Computed values

rev-vdW-DF2 run on S (sulphur) [P21/c], +2% biaxial strain in the (010) plane finished: energy difference ΔE with respect to the unstrained lattice = 0.521 meV atom⁻¹, average in-plane normal stress (+ tensile, − compressive) = 0.323 GPa